compound, space group, method, remark, formation energy [eV/atom]
MoRh₂Al intermetallic, "P4/mmm, no. 123", r2SCAN+rVV10+SOC, -, -0.6
VCoGe, F-43m, HSE06, -, -0.3
barium yttrium oxide, "Fd3̄m, no. 227", HSE06, -, -3.4
Sn₄S₇O, "P1, no. 1", r2SCAN, -, -0.5
Ti₅Pd intermetallic, "Cmmm, no. 65", PET-OMAD-S (machine-learned potential), -, -0.2
NaCd2InSe2S2, Fmm2, PET-MAD-S 1.6 (machine-learned potential), -, -0.9
YRh₂Sn intermetallic, "I4/mmm, no. 139", r2SCAN+SOC, -, -0.8
Mo₂CP, "P6₃/mmc, no. 194", PBEsol, -, -0.3
niobium tungsten molybdenum carbide (NbWMoC₃), "Cm, no. 8", BEEF-vdW, doubtful: it includes the strain energy of another functional's geometry, -0.2
TaPt₃ intermetallic, "Pm3̄m, no. 221", TM, -, -0.5
HfCdNa₂Se₂Te₂, "Fmm2, no. 42", rev-vdW-DF2, doubtful: it includes the strain energy of another functional's geometry, -0.8
Mg₅SSe₄, "Immm, no. 71", r2SCAN, -, -1.5
TiV₂Ir intermetallic, "P4₂/mmc, no. 131", LAK, -, -0.6
titanium gallium carbide (Ti₃GaC), "Pm3̄m, no. 221", PET-OMat-S (machine-learned potential), -, -0.7
LiIrGa₂ intermetallic, "Fm3̄m, no. 225", r2SCAN+rVV10, doubtful: it includes the strain energy of another functional's geometry, -0.5
Ca2AuO2Cl, R-3m, revTPSS, doubtful: it includes the strain energy of another functional's geometry, -2.1